Simulation summary

Q: What does r2SCAN give for the (010) surface of NaLiRuNbO6 [Pc]?
A: The E_surf is 1.17 J m-2.